DFT results

An oxygen-site vacancy in monoclinic ZrO$_{2}$ (defect charge +2, O site with CN = 3, host d(O–Zr) = 2.05–2.16 Å) was studied in r²SCAN, where its Bader charge of Zr (one atom 4.6 Å from the defect's centre) equals 2.67 e.